r2SCAN+rVV10 gives Cs2CoPd2S4 [Fmmm] a magnetic moment per atom of 0.00 μB/atom.
r2SCAN + spin-orbit coupling gives AgGa2AsSe2 [I-4m2] a valence-band spin splitting Δ_v of 1 meV, a valence-band linear Rashba/Dresselhaus spin-splitting coefficient of 0.12 eV Å, a spin-orbit-induced spin splitting in the conduction band of 1 meV and a spin-splitting parameter α of the conduction band of 0.24 eV Å.
r²SCAN gives rhombohedral Ca₂AgRh₃O₈ [R3m] an Ag-site V_zz of -3.71 ×10²¹ V/m², an electric field gradient asymmetry η at the silver nucleus of 0.33, a Rh-site V_zz of -4.87 ×10²¹ V/m² and an electric field gradient asymmetry η at the rhodium nucleus of 0.12.
r²SCAN gives orthorhombic CeRu₂B₂ [Fddd] a calculated VBM–CBM gap of 0.00 eV.
r2SCAN+rVV10 predicts that cubic AuSnTe [P2₁3] has an average QTAIM charge of Au of -0.59 e, an average QTAIM charge of Sn of 0.81 e and an average QTAIM charge of Te of -0.22 e.
r²SCAN predicts that monoclinic Sr₂Tc₂Ge₂N [C2/m] has a magnitude of C_Q(Tc) of 20.3 MHz, a highest-frequency Tc NQR line of 3.38 MHz, a Ge-site V_zz of 7.25 ×10²¹ V/m², an electric field gradient asymmetry η at the germanium nucleus of 0.09, a magnitude of C_Q(Ge) of 34.4 MHz and a highest-frequency Ge NQR line of 5.73 MHz.
r²SCAN predicts that hexagonal Sc₆MgTe₂ [P6̄2m] has a reflectance (λ = 450 nm) of 42 %, a reflectance (λ = 550 nm) of 42 %, a reflectance (λ = 633 nm) of 49 % and a reflectance (λ = 650 nm) of 51 %.
r²SCAN predicts that monoclinic dimolybdenum phosphide [P2₁/m] has a bulk modulus B of 245 GPa.